Crystal & Space group & System & Method & Remark & Result \\
\hline
baddeleyite (zirconium oxide) & - & carbon–scandium defect pair (C$_{O}$–Sc$_{Zr}$), in its lowest form at each charge & HSE06 hybrid DFT & the supercell may bias an open shell's anisotropy; not checked against measurements & change in formation energy at a hydrostatic volume change of -1.5% (charge +1, Fermi level at the valence band top) 56 meV; change in formation energy at a hydrostatic volume change of +1.5% (charge +1, Fermi level at the valence band top) -48 meV; change in formation energy at -2% biaxial strain in the (001) plane (charge +1, Fermi level at the valence band top) -35 meV; change in formation energy at +2% biaxial strain in the (001) plane (charge +1, Fermi level at the valence band top) -78 meV; change in formation energy at -1% strain under uniaxial stress along [100] (charge +1, Fermi level at the valence band top) 31 meV; change in formation energy at +1% strain under uniaxial stress along [100] (charge +1, Fermi level at the valence band top) -26 meV \\
wurtzite GaN & P63mc & Cd on Ga's site next to Cd on Ga's site, in its lowest form at each charge & HSE06 hybrid DFT & the spin is unsure; not checked against measurements & change in formation energy at a hydrostatic volume change of -1.5% (charge +1, Fermi level at the valence band top) 326 meV; change in formation energy at a hydrostatic volume change of +1.5% (charge +1, Fermi level at the valence band top) -320 meV; change in formation energy at -2% biaxial strain in the (001) plane (charge +1, Fermi level at the valence band top) 637 meV; change in formation energy at +2% biaxial strain in the (001) plane (charge +1, Fermi level at the valence band top) -610 meV; change in formation energy at -1% strain under uniaxial stress along [100] in the most favourable orientation (charge +1, Fermi level at the valence band top) 92 meV; change in formation energy at +1% strain under uniaxial stress along [100] in the most favourable orientation (charge +1, Fermi level at the valence band top) -129 meV \\
wurtzite zinc(II) oxide & P6$_3$mc & lithium–lithium defect pair (Li$_{Zn}$–Li$_{i}$), in its lowest form at each charge & HSE06 hybrid DFT & not checked against measurements & change in formation energy at a hydrostatic volume change of -1.5% (charge 0) 28 meV; change in formation energy at a hydrostatic volume change of +1.5% (charge 0) -32 meV; change in formation energy at -2% biaxial strain in the (001) plane (charge 0) 26 meV; change in formation energy at +2% biaxial strain in the (001) plane (charge 0) -39 meV; change in formation energy at -1% strain under uniaxial stress along [100] in the most favourable orientation (charge 0) -8 meV; change in formation energy at +1% strain under uniaxial stress along [100] in the most favourable orientation (charge 0) -11 meV \\
cubic gallium(III) phosphide & - & tellurium incorporated on the phosphorus sublattice, in its lowest form at each charge & HSE06 hybrid DFT & not checked against measurements & change in formation energy at a hydrostatic volume change of -1.5% (charge +1, Fermi level at the valence band top) 135 meV; change in formation energy at a hydrostatic volume change of +1.5% (charge +1, Fermi level at the valence band top) -131 meV; change in formation energy at -2% biaxial strain in the (001) plane (charge +1, Fermi level at the valence band top) 285 meV; change in formation energy at +2% biaxial strain in the (001) plane (charge +1, Fermi level at the valence band top) -64 meV; change in formation energy at -1% strain under uniaxial stress along [110] (charge +1, Fermi level at the valence band top) 110 meV; change in formation energy at +1% strain under uniaxial stress along [110] (charge +1, Fermi level at the valence band top) -16 meV \\
ordered Hf$_{0.5}$Zr$_{0.5}$O$_2$ & Pc & lanthanum–yttrium defect pair (La$_{Hf}$–Y$_{Zr}$), an ordered alloy, in its lowest form at each charge & HSE06 hybrid DFT & the pair may not be bound; not checked against measurements & change in formation energy at a hydrostatic volume change of -1.5% (charge -2, Fermi level at the valence band top) 457 meV; change in formation energy at a hydrostatic volume change of +1.5% (charge -2, Fermi level at the valence band top) -432 meV; change in formation energy at -2% biaxial strain in the (001) plane (charge -2, Fermi level at the valence band top) 755 meV; change in formation energy at +2% biaxial strain in the (001) plane (charge -2, Fermi level at the valence band top) -702 meV; change in formation energy at -1% strain under uniaxial stress along [100] (charge -2, Fermi level at the valence band top) 67 meV; change in formation energy at +1% strain under uniaxial stress along [100] (charge -2, Fermi level at the valence band top) -63 meV \\
zirconium orthosilicate (ZrSiO$_4$) & I4$_1$/amd & lanthanum–phosphorus defect pair (La$_{Zr}$–P$_{Si}$), in its lowest form at each charge & HSE06 hybrid DFT & the supercell may bias an open shell's anisotropy; not checked against measurements & change in formation energy at a hydrostatic volume change of -1.5% (charge +1, Fermi level at the valence band top) 350 meV; change in formation energy at a hydrostatic volume change of +1.5% (charge +1, Fermi level at the valence band top) -346 meV; change in formation energy at -2% biaxial strain in the (001) plane (charge +1, Fermi level at the valence band top) 646 meV; change in formation energy at +2% biaxial strain in the (001) plane (charge +1, Fermi level at the valence band top) -586 meV; change in formation energy at -1% strain under uniaxial stress along [100] in the most favourable orientation (charge +1, Fermi level at the valence band top) 134 meV; change in formation energy at +1% strain under uniaxial stress along [100] in the most favourable orientation (charge +1, Fermi level at the valence band top) -166 meV \\
zinc-blende gallium(III) arsenide & - & nickel incorporated on the gallium sublattice, in its lowest form at each charge & HSE06 hybrid DFT & - & change in formation energy at a hydrostatic volume change of -1.5% (charge -1, Fermi level at the valence band top) -27 meV; change in formation energy at a hydrostatic volume change of +1.5% (charge -1, Fermi level at the valence band top) 24 meV; change in formation energy at -2% biaxial strain in the (001) plane in the most favourable orientation (charge -1, Fermi level at the valence band top) -165 meV; change in formation energy at +2% biaxial strain in the (001) plane in the most favourable orientation (charge -1, Fermi level at the valence band top) -148 meV; change in formation energy at -1% strain under uniaxial stress along [110] in the most favourable orientation (charge -1, Fermi level at the valence band top) -85 meV; change in formation energy at +1% strain under uniaxial stress along [110] in the most favourable orientation (charge -1, Fermi level at the valence band top) -58 meV \\
cubic Y2O3 & Ia-3 & Ca on Y's site next to Ge on Y's site, in its lowest form at each charge & HSE06 hybrid DFT & the supercell may bias an open shell's anisotropy; not checked against measurements & change in formation energy at a hydrostatic volume change of -1.5% (charge +2, Fermi level at the valence band top) -36 meV; change in formation energy at a hydrostatic volume change of +1.5% (charge +2, Fermi level at the valence band top) 20 meV; change in formation energy at -2% biaxial strain in the (001) plane in the most favourable orientation (charge +2, Fermi level at the valence band top) -175 meV; change in formation energy at +2% biaxial strain in the (001) plane in the most favourable orientation (charge +2, Fermi level at the valence band top) 27 meV; change in formation energy at -1% strain under uniaxial stress along [110] in the most favourable orientation (charge +2, Fermi level at the valence band top) -31 meV; change in formation energy at +1% strain under uniaxial stress along [110] in the most favourable orientation (charge +2, Fermi level at the valence band top) 3 meV \\